* orthorhombic CaMgSiS4 in Pnma, #62: r2SCAN+U ΔSCF, scaled to measurement absorption energy E_abs of the lowest Eu²⁺ 4f→5d transition 2.41 eV, Eem(Eu²⁺, 5d→4f) 2.13 eV
* monoclinic Pb3ZnTiGe4O14 in C2, #5: GGA-PBEsol calculated band gap Eg 2.40 eV
* hexagonal AuVS2 in P-6m2, #187: GGA-PBE theoretical density 7.61 g/cm^3, decomposition energy ΔEd (compound minus competing phases) -44 meV atom⁻¹, cohesive energy of the solid 4.36 eV per atom, N(EF) 0.09 per eV per atom
* tetragonal Na7O2Br3 in I4/mmm, #139: r²SCAN formation energy -1.61 eV per atom
* tetragonal Ca5Pd2Ge in I4/mcm, #140: r²SCAN formation energy -0.63 eV per atom
* cubic Lu3Ga5O12 in Ia-3d, #230: r²SCAN formation energy -2.79 eV per atom
* OsPBr in P21/c: r2SCAN+rVV10 theoretical density 8.59 g/cm^3, decomposition energy ΔEd (compound minus competing phases) 245 meV atom⁻¹, cohesive energy of the solid 4.69 eV per atom
* Nd2MgTiO6 in P21/m: HSE (remark: 4f levels left out) calculated lowest direct bandgap 4.66 eV
* La on 3-plane Si on GaP(110): r2SCAN energy barrier for electrons 1.23 eV
* GaN: GaN with 1 Mg and 1 Zn added, and 2 Ga and 1 N removed, structure d879f7: PBEsol energy relative to the initial configuration -1.06 eV
* orthorhombic Sc4O4SeS in Pmmn, #59: r2SCAN+rVV10 theoretical density 4.27 g/cm^3, decomposition energy ΔEd (compound minus competing phases) 5 meV atom⁻¹, cohesive energy of the solid 6.74 eV per atom
* NdIr4B4 in P42/n: r²SCAN (remark: 4f moments left out) magnetic moment per atom 0.00 μB/atom
* orthorhombic NbRhSb(101) slab in Pnma, #62: r2SCAN+rVV10 work function 4.23 eV
* tetragonal KAu4Sn2 in I4/mcm, #140: GGA-PBE theoretical density 10.25 g/cm^3, decomposition energy ΔEd (compound minus competing phases) 16 meV atom⁻¹, cohesive energy of the solid 3.02 eV per atom, N(EF) 0.33 per eV per atom
* Al/Si(110) interface with an interlayer of 2 atomic layers of AlP: GGA-PBEsol log10 of the density of states at midgap 13.58 per eV and cm², interfacial work of separation 2.04 J/m²
* tetragonal CsReRuP2(001) slab in I-4m2, #119: GGA-PBE surface energy per unit area 0.26 J/m²